Computed values

SbSe₄Te (space group P2/m)
functional: DFT (LDA)
density of states within about 0.4 eV of the Fermi level: 0.370 states/eV per atom
highest zone-centre vibration of the computed cell: 188.0 cm⁻¹

W2MoNi (space group P4/mmm)
functional: DFT-PBEsol
resistivity at 300 K: 13.9 μΩ cm

AlIn₂Sb₃ (space group P3m1)
functional: DFT-r2SCAN
calculated smallest direct gap: 0.542 eV

Al2AsSb (space group Pmn21)
functional: WC
calculated band gap: 0.78 eV

IrN2 (space group P21/c)
functional: HISS
calculated smallest direct gap: 2.288 eV

ordered CsCuClI₀.₅Br₀.₅ (space group Amm2)
functional: DFT-PBEsol
electron effective mass: 0.30 m_e

H₄PtSr₂ (space group I4/mmm), (001) plane strained biaxially by +2%, remaining dimensions unchanged
functional: optB88-vdW
energy relative to the unstrained cell: 3.930 meV/atom
mean in-plane stress, positive in tension: 2.038 GPa

monoclinic InSe
functional: r²SCAN+D3(BJ)
remark: doubtful: two programs disagree under rev-vdW-DF2
lattice constant c: 4.761 Å

AgInSeSnTe₃ (space group P1)
functional: MACE-MPA-0+D3(BJ) (machine-learned potential)
formation energy: -0.22 eV/atom

Al₃W₂ (space group P4/m)
functional: DFT-PBEsol
density of states within about 0.2 eV of the Fermi level: 0.617 states/eV per atom

Ca2RhAl3 (space group R-3m)
functional: r²SCAN+SOC
density of states within about 0.2 eV of the Fermi level: 0.464 states/eV per atom

AlMgPb₂Y (space group P3m1)
functional: N12
density of states within about 0.2 eV of the Fermi level: 0.253 states/eV per atom